Simulation summary

crystal & case & functional & remark & result \\
\hline
polar orthorhombic zirconium(IV) oxide & interstitial Au & r²SCAN & the guest may have taken a host atom's site & Bader charge on Au for defect charge state q = -1 -0.50 e \\
aluminium arsenide (AlAs) & Au-on-Al substitution & r²SCAN & - & Bader charge on Au for defect charge state q = -1 -0.26 e; Bader charge on Au for defect charge state q = -2 -0.32 e \\